Calculated properties

Formula  Space group  Method  Computed Eg [eV]
cubic CoFe7  Fm-3m  HSE06  0.00